First-principles data

1. ErInO$_{3}$ [Ibca]: r²SCAN mass per unit volume 7.98 g/cm3, energy above the lowest-energy combination of other phases 33 meV/atom
2. W$_{3}$O$_{8}$ [Cmmm]: r2SCAN+U mass per unit volume 8.97 g/cm3, energy above the lowest-energy combination of other phases 152 meV/atom
3. Ac4SbS3 [R-3m]: r²SCAN mass per unit volume 7.55 g/cm3, cohesion energy 5.26 eV per atom, density of states at the Fermi energy 0.452 per eV per atom
4. Pb$_{2}$YRuO$_{6}$ [C2/m]: r²SCAN mass per unit volume 8.37 g/cm3, energy above the lowest-energy combination of other phases 42 meV/atom, cohesion energy 5.18 eV per atom
5. V$_{2}$Mn$_{5}$Co$_{2}$Al$_{3}$ [I4mm]: r²SCAN mass per unit volume 6.12 g/cm3, energy above the lowest-energy combination of other phases 16 meV/atom, cohesion energy 4.17 eV per atom, density of states at the Fermi energy 0.40 per eV per atom
6. Li16O7 [Fm-3m]: r²SCAN mass per unit volume 1.87 g/cm3, energy above the lowest-energy combination of other phases 56 meV/atom, cohesion energy 3.72 eV per atom
7. C$_{29}$H$_{4}$ [P$\bar{1}$]: r2SCAN+rVV10 mass per unit volume 2.16 g/cm3, energy above the lowest-energy combination of other phases 33 meV/atom, cohesion energy 7.06 eV per atom
8. PbSc2Te3Se [Pnma]: r²SCAN mass per unit volume 6.12 g/cm3, energy above the lowest-energy combination of other phases 72 meV/atom, cohesion energy 4.11 eV per atom
9. MgSi$_{8}$N$_{10}$ [C2/m]: r²SCAN mass per unit volume 2.48 g/cm3, cohesion energy 5.60 eV per atom
10. SiO$_{2}$ [Ama2]: r²SCAN mass per unit volume 2.19 g/cm3, energy above the lowest-energy combination of other phases 6 meV/atom; vs lab value: SiO2 (γ-tridymite (orthorhombic)): density 2.26 g/cm³ (293 K)
11. La3Mg2As2S2 [R-3m]: r2SCAN+rVV10 mass per unit volume 5.13 g/cm3, energy above the lowest-energy combination of other phases 47 meV/atom, cohesion energy 4.89 eV per atom, density of states at the Fermi energy 0.45 per eV per atom
12. BaCaNi2H6 [Fm-3m]: GGA-PBEsol mass per unit volume 5.14 g/cm3, energy above the lowest-energy combination of other phases 68 meV/atom, density of states at the Fermi energy 0.21 per eV per atom
13. CaLa(O$_{2}$)$_{2}$F [Cmcm]: r²SCAN mass per unit volume 4.66 g/cm3, energy above the lowest-energy combination of other phases 120 meV/atom, cohesion energy 5.21 eV per atom
14. Al$_{6}$C$_{5}$ [R$\bar{3}$c]: HSE mass per unit volume 2.32 g/cm3, energy above the lowest-energy combination of other phases 636 meV/atom
15. Y$_{4}$TaN$_{5}$ [I4/m]: r²SCAN mass per unit volume 7.46 g/cm3, energy above the lowest-energy combination of other phases 74 meV/atom, cohesion energy 6.60 eV per atom, density of states at the Fermi energy 0.23 per eV per atom
16. AgTe$_{7}$ [C2]: r2SCAN+rVV10 mass per unit volume 6.39 g/cm3, energy above the lowest-energy combination of other phases 13 meV/atom, cohesion energy 2.59 eV per atom